r²SCAN run on CaAlGe (P6̄2m) finished: density = 3.40 g/cm³, cohesive energy = 3.71 eV/atom, states at Fermi level = 0.34 per eV per atom
r²SCAN run on Mn3Te (Pmmn) finished: density = 5.80 g/cm³, energy above competing phases = 137 meV/atom, cohesive energy = 3.16 eV/atom, states at Fermi level = 0.34 per eV per atom
r²SCAN run on NbPtGe (Pnma) finished: density = 12.45 g/cm³, energy above competing phases = -9 meV/atom, cohesive energy = 5.90 eV/atom, states at Fermi level = 0.53 per eV per atom
r²SCAN run on Ir3B2 (R-3c) finished: density = 16.96 g/cm³, energy above competing phases = 176 meV/atom, cohesive energy = 6.82 eV/atom, states at Fermi level = 0.69 per eV per atom
r²SCAN run on La₄InS₃ (Pm3̄m) finished: density = 5.65 g/cm³, energy above competing phases = 86 meV/atom, cohesive energy = 5.27 eV/atom, states at Fermi level = 0.29 per eV per atom
r2SCAN+rVV10 run on Na₆BP(PO₄)₂ (Imm2) finished: density = 2.49 g/cm³, energy above competing phases = 100 meV/atom, cohesive energy = 4.68 eV/atom
r2SCAN+U run on Mg₄MnO₅ (R3̄m) finished: density = 4.00 g/cm³, energy above competing phases = 10 meV/atom
r²SCAN run on Nb2VB6 (R-3m) finished: density = 6.26 g/cm³, energy above competing phases = 29 meV/atom, cohesive energy = 6.81 eV/atom, states at Fermi level = 0.30 per eV per atom
r²SCAN run on Cu3Be (P4/mmm) finished: density = 7.90 g/cm³, energy above competing phases = 11 meV/atom, cohesive energy = 3.92 eV/atom, states at Fermi level = 0.27 per eV per atom
r²SCAN run on Ba(IO₃)₂ (Pa3̄) finished: density = 3.86 g/cm³, energy above competing phases = 96 meV/atom, cohesive energy = 3.44 eV/atom [measured: Ba(IO3)2 (C2/c): density 5.23 g/cm³ (293 K)]
r²SCAN run on WBeC₂ (I4̄2d) finished: density = 7.99 g/cm³, cohesive energy = 6.26 eV/atom, states at Fermi level = 0.027 per eV per atom
PBEsol run on Ca₃Ta₂Nb₄O₁₂ (Pmm2) finished: density = 6.69 g/cm³, energy above competing phases = -2 meV/atom
r²SCAN run on Na₈Be₆Si₄₁ (Pmm2) finished: density = 2.19 g/cm³, cohesive energy = 4.00 eV/atom, states at Fermi level = 0.114 per eV per atom
r²SCAN run on CuBSeS (I212121) finished: density = 5.00 g/cm³, energy above competing phases = 38 meV/atom, cohesive energy = 4.19 eV/atom
r2SCAN+D4 run on Te₂SeO₇ (Pmn2₁) finished: density = 4.86 g/cm³, energy above competing phases = 32 meV/atom [measured: density 4.82 g/cm³ (directly measured density, not X-ray)]
r2SCAN+U run on Ag₃Ga₃W₂O₁₂ (Ia3̄d) finished: density = 7.26 g/cm³, energy above competing phases = 97 meV/atom